Task: estimate the LDA result for polar orthorhombic (Pca21) Hf0.5Zr0.5O2 with Ba on 3.12% of the cation sites and W on 3.12% of the cation sites (no applied stress, random alloy modelled by one Hf15Zr15BaWO64 SQS, single-domain, axis convention: 1 the longest axis, 3 parallel to P on the fluorite-referenced branch) (remark: not checked against measurements).
Answer: d33 piezoelectric coefficient -3.8 pm/V, d31 piezoelectric coefficient -3.1 pm/V, d32 piezoelectric coefficient -1.5 pm/V, d15 piezoelectric coefficient -2.4 pm/V, d24 piezoelectric coefficient 9.4 pm/V and effective piezoelectric coefficient d33,f of a clamped film along c -5.47 pm/V

Task: estimate the RPBE//rev-vdW-DF2 result for SiH2Cl adsorbed on Si-terminated tetragonal MoSi2(112) precovered with 16.9 F per nm² (1.24 nm² cell) (remark: the same calculation in rev-vdW-DF2 missed its lab check on clean surfaces; the surface itself rearranges; the layer rearranges into a higher form than its reference, and a lower one may exist; an adsorbed state may be short-lived; the layer has a lower arrangement that the search missed; may include a further rebuilding of the surface).
Answer: change in E_ads with respect to the pristine surface (positive = less strongly bound) 1.89 eV

Q: What does r2SCAN give for a Zn atom (bonded to 4 O at 1.90 to 2.01 Å) in amorphous mixed oxide of indium, gallium and zinc in the atomic proportions 1:3:6 (quenched, defect-free, sample ID 6) (remark: such values missed their lab check; a learned potential made the glass)?
A: The ⁶⁷Zn quadrupole coupling C_Q (eQV_zz/h) is 19.4 MHz and the quadrupole asymmetry parameter η is 0.24.

Task: estimate the dielectric-dependent r2SCAN hybrid on r2SCAN geometries result for gallium on the silicon sublattice at the Si-core Lomer dislocation in cubic SiC (No. 216) (Burgers vector 1/2⟨110⟩, line along ⟨110⟩, glide plane (001), core structure: 5/7 ring, one defect per 12.3 Å of line) (remark: the same calculation in r2SCAN missed its lab check in Si; the crystal between the cell's cores is strongly sheared).
Answer: dislocation binding energy of the defect with charge -1, positive if attractive 0.77 eV

Q: What does r2SCAN give for a Zn atom (neighbours O at 1.90, 1.96, 1.98 and 2.10 Å; nearest metal Ga at 2.89 Å; 2.66 Å from the defect) at an O vacancy (charge +2; the missing O was bonded to 2 Ga and 1 Zn; nearest metals Ga at 1.6 Å, Ga at 2.4 Å, Zn at 2.7 Å, Ga at 3.0 Å and Ga at 3.5 Å) in amorphous In-Ga-Zn oxide (In:Ga:Zn = 1:4:1) (remark: such values missed their lab check; a learned potential made the glass; includes a lasting rearrangement of the glass)?
A: The ⁶⁷Zn quadrupole coupling C_Q (eQV_zz/h) is 29.7 MHz and the quadrupole asymmetry parameter η is 0.45.

Task: estimate the DD-PBE0 on HSE06 geometries result for Zr on Si's site next to interstitial Li in alpha-quartz SiO2 (P3221) (charge 0, spin 1/2, about C2 symmetry, nucleus: O with 2 Si at 1.60 to 1.62 Å, 3.86 Å from the atom with the most spin, mean of 2 alike).
Answer: isotropic hyperfine parameter a for ¹⁷O -1.24 MHz, uniaxial hyperfine constant b of the oxygen-17 nucleus (A∥ = a + 2b) -0.20 MHz, ¹⁷O NQCC -5.14 MHz and N↑ − N↓ in the atom's Voronoi cell 0.001 electrons

Task: estimate the HSE06 on r2SCAN geometries result for a Ga atom (bonded to 4 O at 1.83 to 1.90 Å) (the highest in coupling of 3 such) in amorphous oxide of Ga and Zn in the atomic ratio 2:1 (quenched, defect-free, sample ID 6) (remark: such values missed their lab check; a learned potential made the glass).
Answer: quadrupole interaction constant C_Q of the ⁷¹Ga nucleus 13.5 MHz

Task: estimate the rev-vdW-DF2 result for SiH3 adsorbed on Ni/Si-terminated NiSi(111) precovered with 1.9 ethylcyclopentadienyl groups per square nanometre (A = 1.54 nm²).
Answer: net Bader charge of the adsorbate -0.06 e, adsorption-induced work function change 0.15 eV and maximum harmonic vibrational wavenumber of the adsorbate 2121 cm⁻¹

Q: What does HSE06 give for a gallium vacancy near the interface of Al2SiO5 with the (0001) surface of GaN (3.5 Å into GaN from interface 1, Ga-polarity (0001) face of GaN touching Al2SiO5, 4 bonds to N) (remark: one site in one model; this method missed its lab check)?
A: The A_iso(14N) of the atom with the highest spin population, q = -1 is 19.1 MHz.

Q: What does HSE06 give for tantalum at an interstitial site in α-Al2O3 (No. 167) (charge +1, spin 1, about S6 symmetry, nucleus: Al with 6 O at 1.82 to 2.01 Å, 2.87 Å from the atom with the most spin, mean of 6 alike)?
A: The N↑ − N↓ in the atom's Voronoi cell is 0.010 electrons, the N_p↑ − N_p↓ in the atom's PAW sphere is -0.001 electrons and the d contribution to the site's PAW-sphere spin magnetisation is 0.003 electrons.

Task: estimate the r2SCAN result for rhodium incorporated on the tantalum sublattice in cubic TaC (No. 225) (chemical potentials bounded by the elemental phases or spontaneous vacancy formation, competing compounds not considered) (remark: not checked against measurements).
Answer: solution energy of Rh under Ta-rich conditions, relative to bulk Rh 2.84 eV and solution energy of Rh under C-rich conditions, relative to bulk Rh 2.21 eV

Q: What does r2SCAN ΔSCF give for aluminum incorporated on the germanium sublattice adjacent to phosphorus incorporated on the germanium sublattice in alpha-quartz GeO2 (charge 0, atom: O with 1 P at 1.50 Å and 1 Al at 1.81 Å, 1.5 Å from the defect) (remark: such values missed their lab check)?
A: The change in oxygen 1s binding energy from its perfect-crystal value is 0.73 eV, the initial-state term of ΔE_B(O 1s) (defective minus perfect crystal) is -0.04 eV and the screening contribution to the O 1s binding-energy shift with respect to the pristine crystal is 0.77 eV.

Q: What does ωB97M-V//ωB97X-D3(BJ) give for the vapor-phase conversion of PtCl2(CO)2 and In(CH3)3 into Pt(CH3)Cl(CO)2 and In(CH3)2Cl by exchange of ligands?
A: The transmission coefficient κ (Eckart tunneling, highest TS, 100 °C) is 1, the transmission coefficient κ (Eckart tunneling, highest TS, 200 °C) is 1, the transmission coefficient κ (Eckart tunneling, highest TS, 300 °C) is 1 and the transmission coefficient κ (Eckart tunneling, highest TS, 400 °C) is 1.

Q: What does r2SCAN+rVV10 give for the reaction 1/2 S2(g) → S(surface) on initially bare ZrN(100), after adsorbing 1.2 S per nm² (0.84 nm² cell) (remark: not checked against measurements)?
A: The integral reaction energy at this coverage, averaged from zero coverage is -2.66 eV.

Task: estimate the HSE06 result for nickel incorporated on the yttrium sublattice in cubic Y2O3 (No. 206) (Y sublattice position coordinated by 6 O atoms, mean separation 2.28 Å, total spin magnetization 2 μB (charge state -1), 1 μB (charge state -2), metastable state of the -2 defect).
Answer: generalized coordinate change ΔQ, charge states -1/-2 8.23 amu^½ Å and largest shift in atomic position between the relaxed -1 and -2 charge states 0.97 Å

Q: What does LAK on r2SCAN geometries give for an In atom (bonded to 5 O; 3.29 Å from the defect) at interstitial H (charge -1; as H on metal; nearest metals Zn at 1.6 Å, Zn at 2.4 Å, In at 2.7 Å, In at 3.3 Å and In at 3.4 Å) in amorphous In-Zn oxide (In:Zn = 2:1) (remark: such values missed their lab check, which had only other elements; a learned potential made the glass; usually not the lowest form at this charge)?
A: The ¹¹⁵In quadrupolar coupling constant C_Q is 200 MHz.

Task: estimate the r2SCAN result for a Zn atom (bonded to 4 O at 1.97 to 2.12 Å) in amorphous Ga-Zn oxide (Ga:Zn = 1:1) (defect-free, quenched sample 8) (remark: such values missed their lab check; a learned potential made the glass; the sign means little, as η is near 1).
Answer: ⁶⁷Zn quadrupole coupling C_Q (eQV_zz/h) 19.2 MHz and quadrupole asymmetry parameter η 0.91

Q: What does HSE06 give for ruthenium at an interstitial site in orthorhombic PbZrO3 (No. 55) (chemical potentials referenced to the elemental phases) (remark: a lower state may be missing; a hybrid suits this metal reservoir poorly; not checked against measurements)?
A: The ΔH_f (E_F = E_VBM + E_g/2) is 1.95 eV, the stable charge state q at midgap E_F is 2 e, the formation energy in the +4 charge state with the Fermi level at the valence band maximum is -4.70 eV, the formation energy in the +3 charge state with the Fermi level at the valence band maximum is -3.49 eV, the formation energy in the +2 charge state with the Fermi level at the valence band maximum is -1.98 eV and the formation energy in the +1 charge state with the Fermi level at the valence band maximum is 0.11 eV.

Task: estimate the r2SCAN result for interstitial H near the Al2O3/Al0.25Ga0.75N(0001) interface (N-face (000-1) Al0.25Ga0.75N against Al2O3, interface 2, 0.9 Å into the Al0.25Ga0.75N, neighbours 1 N (charge +1) or 2 Al (charge -1)) (remark: one site in one model; its depth differs with its charge; the same calculation in HSE06 missed its lab check).
Answer: E_t − E_v (+1/-1), Al0.25Ga0.75N 2.69 eV

Task: estimate the RPBE//rev-vdW-DF2 result for SiH2I2* → SiH2I* + I* on the Si-terminated TaSi2(10-12) surface with 3.9 N(CH3)2/nm² preadsorbed (A = 1.53 nm²) (remark: an adsorbed state may be short-lived; it may split as it lands; the layer rearranges into a higher form than its reference, and a lower one may exist; only an estimate, as no saddle converged; the reactant is unbound in this method, so this means little).
Answer: reaction barrier measured from the adsorbed reactant 2.31 eV

Task: estimate the ωB97M-V//ωB97X-D3(BJ) result for the gas-phase dissociation CrCp(CO)2(NO)⁻ → CrCp(CO)2 + NO⁻ (remark: not checked against measurements; the double hybrid and the other functionals disagree; spin-contaminated).
Answer: dissociation energy at 0 K 2.78 eV

Q: What does RPBE//r2SCAN+rVV10 give for the ligand transfer O* + SiF4 → O-SiF3* + F*, which hands F to a top Hf atom (originally bonded to 6 O) on bare monoclinic HfO2(-111) (1.31 nm² cell) (remark: not checked against measurements; a higher saddle may lie on the way; the saddle covers only a later part of the step; the saddle covers only part of the step)?
A: The reverse activation barrier, E_a,rev is 0.16 eV.

Task: estimate the r2SCAN result for an N vacancy with added H near the interface of Si3N4 on Si(001) (3.7 Å into the amorphous Si3N4 from interface 1) (remark: one site in one model; this method missed its lab check).
Answer: Si–H separation at charge state 0 1.459 Å, harmonic Si-H stretch wavenumber, charge state 0 2337 cm⁻¹, fundamental Si-H stretch frequency (anharmonic), charge state 0 2275 cm⁻¹, harmonic Si-D bond-stretching wavenumber, charge state q = 0 1682 cm⁻¹ and anharmonic Si-D stretch wavenumber at charge state 0 1649 cm⁻¹

Q: What does LAK on r2SCAN+rVV10 geometries give for 2H-MoS2 (P63/mmc) with 6.25% of the S atoms replaced by F (2.3×10²¹ cm⁻³) (3D bulk layered phase, charge-neutral ordered dopants, undoped r2SCAN+rVV10 cell, dopant site with only a mirror plane (m), no spin-orbit) (remark: not checked against measurements; another form is close in energy, and other methods may prefer it)?
A: The theoretical average majority-spin in-gap impurity band energy relative to the VBM is 0.13 eV, the theoretical E_bottom(in-gap impurity band, majority spin) − E_V is 0.00 eV, the theoretical upper edge of the majority-spin impurity band in the gap, measured from the valence band maximum is 0.30 eV, the occupancy of the majority-spin in-gap impurity band is 100 %, the weight of the majority-spin in-gap impurity states on the F site is 6 % and the contribution of the atoms neighboring F to the majority-spin in-gap impurity band is 75 %.

Task: estimate the r2SCAN+rVV10 result for the reaction Zn-O + HCl → Zn-Cl + H-O of one molecule with one Zn-O bond in Zn2SiO4 glass (at one 1.95 Å bond picked as typical, with the attacked Zn bonded to 4 O, and the leaving O to 1 Si and 2 Zn at angles of 109° and 135° to the bond, before the molecule comes) (remark: a learned potential made the glass).
Answer: net charge on the attacked Zn by Bader partitioning 1.37 e and Bader charge on the leaving O atom -1.47 e

Task: estimate the ωB97M-V/SMD//B3LYP-D4 result for the first transition state in the aqueous cleavage of the Si-H bond of Si-H on the dimer of a nine-atom cage cut from Si(100) and capped with H (a cluster model of silicon) by HF2⁻ with NH4⁺ (3 further explicit waters, etchant at 1 mol/L, its parts already together, associative path; at this point: Si-F forms and 2 H transfers) (remark: the vibrations don't confirm a saddle).
Answer: Wiberg bond index (WBI) for the Si-H bond to the departing group 0.89, intrinsic atomic orbital partial charge on the central silicon atom 0.47 e, IAO atomic charge on the departing H atom -0.16 e and Wiberg bond index (WBI) for the incipient Si–F bond 0.33

Task: estimate the rev-vdW-DF2 result for the surface reaction RuH2(PF3)_ads → RuH(PF3)_ads + H_ads on RuAl(110), Al/Ru termination.
Answer: Ru–H distance in the transition state, breaking bond 2.30 Å, imaginary frequency of the transition state (magnitude, rigid slab) 436 cm⁻¹, q_Bader(ads) at the TS -0.77 e and ΔZPE‡ (forward) -0.05 eV

Q: What does transition-state theory with Eckart tunneling on PBE0-D3(BJ)//ωB97X-D3(BJ) give for the gas-phase protolysis Hf(N(CH3)2)3Cp + HI → Hf(N(CH3)2)3I + CpH (remark: the same calculation in ωB97M-V missed its lab check on rates; a far lower saddle may exist)?
A: The log10 k at 100 °C (high-pressure limit, k in cm³ molecule⁻¹ s⁻¹) is -28.5, the log10 k at 200 °C (high-pressure limit, k in cm³ molecule⁻¹ s⁻¹) is -25.4, the log10 k at 300 °C (high-pressure limit, k in cm³ molecule⁻¹ s⁻¹) is -23.4 and the log10 k at 400 °C (high-pressure limit, k in cm³ molecule⁻¹ s⁻¹) is -22.0.

Task: estimate the result of a mean-field microkinetic model on r2SCAN+rVV10//rev-vdW-DF2 (worse than guessing on published processes) for thermal ALD of Cu on Cu(111) from Cu(hfac)(vtms), then O3, then H2 (doses: 10 Pa for 2 s then 100 Pa for 10 s then 100 Pa for 10 s, with 5 s purges, hfac: hexafluoroacetylacetonate, vtms: vinyltrimethylsilane, SiC5H12) (remark: this model missed its lab check; a ligand's loss in the gas isn't simulated, so a lack of growth or a window may be false; the model has no sink for the precursor's carbon, so any that stays limits growth; saturation is unsure, as dense layers rebuild the surface; the window has gaps).
Answer: T_low of the atomic layer deposition window, scanned from 50 to 400 °C 150 °C

Q: What does TASK give for N_O near the a-HfO2/a-InGa3Zn2O8 interface (at a depth of 5.5 Å in amorphous HfO2 from interface 1, 4-fold coordinated by Hf) (remark: one site in one model; a metastable level in HSE06; includes a wider rearrangement of the stack; not converged with the cell's size; the same calculation in HSE06 missed its lab check)?
A: The E(+4/+3) − E_V, with E_V of amorphous InGa3Zn2O8 is 1.26 eV.

Q: What does HSE06 give for calcium incorporated on the silicon sublattice in orthorhombic Si2CN4 (No. 41) (remark: the carriers may be the host's own; a charge may not be stable)?
A: The maximum stable charge state, q_max is 4 e.

Task: estimate the rev-vdW-DF2 with HSE06 band edges result for barium incorporated on the yttrium sublattice in trigonal YOF (chemical potentials referenced to the elemental phases) (remark: not checked against measurements).
Answer: ΔH_f (E_F = E_VBM + E_g/2) 3.22 eV and stable charge state q at midgap E_F -1 e